Computed values

Sc6RuSe2 in P-62m by WC => density of states within about 0.2 eV of the Fermi energy 1.005 states/eV per atom
V$_{6}$Ni$_{3}$Pt in Amm2, at 8 GPa by PBEsol => density of states within about 0.2 eV of the Fermi energy 0.939 states/eV per atom
YZn$_{2}$Ga$_{2}$ in P4/nmm by PBEsol (remark: doubtful) => density of states within about 0.2 eV of the Fermi energy 0.228 states/eV per atom
Ba$_{4}$RhP in C2/m, +1.6% biaxial strain in the (001) plane by r2SCAN => density of states within about 0.2 eV of the Fermi energy 0.603 states/eV per atom, ΔE vs. the undeformed cell 1.140 meV per atom, average in-plane stress (tensile positive) 0.304 GPa
Cu2Ni3Sn2 in C2/m, at 9 GPa by HSE06 => density of states within about 0.2 eV of the Fermi energy 0.304 states/eV per atom
Hf3Zr3PtSb2 in P-62m by rMS-RPBEl => density of states within about 0.2 eV of the Fermi energy 0.607 states/eV per atom
cupric oxide in R3m, +2.4% biaxial strain in the (0001) plane by MS1 => density of states within about 0.2 eV of the Fermi energy 1.250 states/eV per atom
YMnFeGe2 in I-4m2, +1.5% biaxial strain in the (001) plane by HSE06 => density of states within about 0.2 eV of the Fermi energy 0.388 states/eV per atom, spin polarisation of the electronic states near the Fermi level -26.32 %, largest atomic spin magnetic moment 3.598 Bohr magnetons
Pd$_{2}$NiIn in P4/mmm, on the lattice of Pd2AuIn by MS1 => density of states within about 0.2 eV of the Fermi energy 0.737 states/eV per atom, mean magnitude of the group velocity on the Fermi surface 2.738 10⁵ m/s, spin polarisation of the electronic states near the Fermi level -69.37 %, largest atomic spin magnetic moment 0.881 Bohr magnetons
CdNi$_{5}$ in P-62m by MS-PBEl => density of states within about 0.2 eV of the Fermi energy 1.187 states/eV per atom, spin polarisation of the electronic states near the Fermi level -68.45 %, largest atomic spin magnetic moment 0.642 Bohr magnetons
Ni$_{3}$Au$_{2}$Ga$_{2}$ in C2/m, on the lattice of Pd3Au2Ga2 by PBEsol => density of states within about 0.2 eV of the Fermi energy 0.634 states/eV per atom, Hill shear modulus 12.51 GPa, isotropic Young's modulus in the Voigt–Reuss–Hill (VRH) scheme 35.53 GPa, Hill-averaged Poisson ratio 0.420, polycrystalline longitudinal sound velocity 2.904 km/s, polycrystalline transverse sound velocity 1.078 km/s
ZrAgAl in P-62m by r2SCAN => density of states within about 0.2 eV of the Fermi energy 0.350 states/eV per atom, Hill shear modulus 58.64 GPa, isotropic Young's modulus in the Voigt–Reuss–Hill (VRH) scheme 151.6 GPa, C$_{11}$ 189.5 GPa, C$_{12}$ 79.29 GPa, C$_{13}$ 95.71 GPa